When the calcium zirconium nitride Ca4ZrN4 (P-1, #2) is calculated with HSE, the calculated band-gap energy is 2.16 eV.

We ran r²SCAN on the lanthanum platinum boride LaPt6B2 (P6/mmm, #191) and found that its density ρ is 14.55 g/cc, its energy relative to competing phases is -74 meV per atom, its cohesive energy Ec is 6.34 eV/atom and its electronic density of states at the Fermi level N(EF) is 0.30 per eV per atom.

When HgIn4As4Se (R3m, #160) is calculated with Boltzmann equation in r2SCAN+rVV10, the off-diagonal fraction κOD/κL at 300 K (BTE, r2SCAN) is 3.45 % and the average relative linewidth ⟨Γ/ω⟩ at 300 K from the r2SCAN phonon Boltzmann equation is 2.48 %.

When Zr2PtSi2 (Immm) is calculated with Ziman's formula (on r2SCAN's electron-phonon coupling, with PBEsol's spin-orbit correction), the phonon-limited TCR at 300 K is 0.384 % per K.